crystal & case & theory & remark & result \\
\hline
Hf$_2$Si$_2$O$_5$N$_2$ glass & one He atom, at one cell's bottleneck, in a ring of 1 Hf, 5 Si, 4 N and 2 O atoms, centred 1.98 Å from the nearest atom of the undisturbed glass, closest contact He to O 2.17 Å, at the transition state & r²SCAN+rVV10 & a learned potential made the glass & highest harmonic frequency of the guest (host atoms fixed) 570 cm⁻¹; harmonic wavenumber ν̃ of the 2nd highest guest mode in a rigid glass matrix 420 cm⁻¹ \\
TiSi$_2$O$_6$ glass & one CO2 molecule, at one cell's bottleneck, in a ring of 7 Si and 7 O atoms, centred 1.74 Å from the nearest atom of the undisturbed glass, closest contact C to O 2.56 Å, at the transition state & r²SCAN+rVV10 & a learned potential made the glass; for the intact gas, which may also react with the glass & highest harmonic frequency of the guest (host atoms fixed) 2410 cm⁻¹; harmonic wavenumber ν̃ of the 2nd highest guest mode in a rigid glass matrix 1350 cm⁻¹; 3rd highest harmonic frequency from the guest-only partial Hessian 630 cm⁻¹; harmonic wavenumber ν̃ of the 4th highest guest mode in a rigid glass matrix 620 cm⁻¹; harmonic wavenumber ν̃ of the 5th highest guest mode in a rigid glass matrix 260 cm⁻¹; harmonic wavenumber ν̃ of the 6th highest guest mode in a rigid glass matrix 230 cm⁻¹ \\